Calculated properties

Task: estimate the PBEsol ΔSCF on r2SCAN+rVV10 geometries result for a surface Hf atom (bonded to 7 O; 3.3 Å below the surface's top heavy atom; one of 2 alike) of non-crystalline HfO₂ carrying 6.7 OH per nm² of surface (remark: its lab check passed, but had no case like this; one small patch, and a learned potential made the glass; its calibration, in a metal, may not carry over; less sure for a transition metal in a compound).
Answer: Hf 4f7/2 core ionization energy (vacuum-level reference, calibrated using one measured peak) 20.38 eV